We ran v2-sregTM on trigonal TaWS3Se in P3m1 and found that its calculated energy gap is 0.00 eV.
We ran r²SCAN0 on orthorhombic B2NP in Pmc21 (+2.4% biaxial strain parallel to (001)) and found that its calculated energy gap is 2.67 eV.
We ran hybrid DFT (HSE06) on monoclinic AuTlI2Br2 in C2/c and found that its calculated energy gap is 1.01 eV.
When rhombohedral Hf2MoAl3 in R-3m is calculated with DFT-PBEsol, the calculated energy gap is 0.00 eV.
When orthorhombic ordered AlAs0.75Sb0.25 in Amm2 is calculated with HSE12s, the calculated energy gap is 1.45 eV.
In the lab, unstrained MgSe (zinc blende, F-43m) shows a band gap of 4.05 eV (300 K). When wurtzite MgSe (-4.5% biaxial strain parallel to (10-10), zero out-of-plane strain) is calculated with hybrid DFT (HSE06), the calculated energy gap is 3.93 eV.
When unstrained PtS (tetragonal, B17, P42/mmc) is measured, the optical gap is 0.8 eV (polycrystal). We ran revM11 on tetragonal PtS in P42/mmc (+2.25% [001]/[100] shear strain) and found that its calculated energy gap is 6.62 eV.
We ran DD-RSH-CAM on orthorhombic Ge2ZrTiO8 in Imm2 and found that its calculated energy gap is 4.56 eV.
We ran hybrid DFT (HSE06) on tetragonal Zr2Ti2PbSn in I4mm and found that its calculated energy gap is 0.00 eV.
When triclinic Ag2InGaSeTe3 in P1 (at a pressure of 4 GPa) is calculated with HISS+SOC, the calculated energy gap is 1.51 eV.
We ran TM on tetragonal AgPt2Zn in I-4m2 and found that its calculated energy gap is 0.00 eV.
When hexagonal CsAlSi in P-6m2 (in the unit cell of RbAlSi) is calculated with DFT-PBEsol (remark: doubtful: the gap is so narrow that the bands may be crossed or inverted), the calculated energy gap is 0.05 eV.
We ran DFT (LDA) on tetragonal KRbH2F4 in I422 (at a pressure of 8 GPa) and found that its calculated energy gap is 7.48 eV.
When ScRuCoP2 in I-4m2 is calculated with HISS+SOC, the calculated energy gap is 0.00 eV.
When orthorhombic HfSn2 in Cmcm (-2.25% biaxial strain parallel to (001), zero out-of-plane strain) is calculated with hybrid DFT (HSE06), the calculated energy gap is 0.00 eV.
Experiment gives unstrained PbO2 (β, P42/mnm) an optical gap of 1.7 eV. We ran B3LYP on beta-PbO2 (+1.5% uniaxial strain parallel to [100]) (remark: doubtful) and found that its calculated energy gap is 0.19 eV.